crystal & expt. & functional & remark & result \\
\hline
P63/mmc BN(0001) on I4/mmm WSi2(110) & - & r2SCAN+rVV10 & an idealized interface; this method failed its lab check & inverse interface capacitance 1/C_i (ions frozen) -1.5 m²/F; added EOT (electronic response only) -0.5 Å \\
a-ZrO₂–crystalline WYC₂ interface & - & DFT (r2SCAN) & a learned potential made the glass & vacuum work function of the separated metal slab 3.626 eV; unrelaxed work of separation 3.879 J/m^2 \\
PtS2 on MoSTe & - & r2SCAN+rVV10 with HSE06 band edges & - & conduction band discontinuity ΔE_c (positive if higher in PtS₂) -0.857 eV \\
interface between NiB and β-Ga₂O₃(001) & - & r2SCAN with HSE06 band edges & this method failed its lab check & n-type Schottky barrier height 0.50 eV; p-type Schottky barrier height 3.68 eV \\
interface between ScIr₂ and c-BN(001) & - & r2SCAN with HSE06 band edges & this method failed its lab check & n-type Schottky barrier height 3.89 eV; p-type Schottky barrier height 1.89 eV \\
TiO₂(100) (P4₂/mnm) covered by MnPt(101) (P4/mmm) & - & r2SCAN+rVV10 & this method failed a lab check: work of separation & work of separation W_sep 1.35 J/m^2 \\
interface between Ag and AlGaN₂(10-10) & - & r2SCAN with HSE06 band edges & this method failed its lab check & n-type Schottky barrier height 2.21 eV; p-type Schottky barrier height 1.97 eV \\
ZrSiO₄(100) (I4₁/amd) covered by C(0001) (P6₃/mmc) & - & r2SCAN+rVV10 & - & shortest film–substrate distance 2.84 Å; interface dipole Δ -0.23 eV \\
Cu(001) on ZrO2(101) (tetragonal zirconia structure) & Cu on ZrO2: work of adhesion 0.65 J/m² (liquid metal) & r2SCAN+rVV10 & this method failed a lab check: a work of adhesion's change between two substrates & work of separation W_sep 1.07 J/m^2; W_ad (capped at 2γ_metal) 1.07 J/m^2; contact angle 118 ° \\
InGaSb₂(100) (P-4m2) [zincblende (110)] covered by Y₂SiO₅(20-1) (C2/c) & - & r2SCAN+rVV10 & - & work of separation W_sep 0.61 J/m^2; shortest film–substrate distance 2.16 Å; interface dipole Δ -0.93 eV \\
AgI(110) (F-43m)/CuInTe₂(110) (I-42d) heterostructure & - & r2SCAN+rVV10 & not checked against measurements & valence band discontinuity ΔE_v (positive if higher in AgI) -0.81 eV; conduction band discontinuity ΔE_c (positive if higher in AgI) 0.46 eV \\
Y3Si5 on Ga2AsP(110) & - & DFT (r2SCAN) & - & interface energy -0.07 J/m^2 \\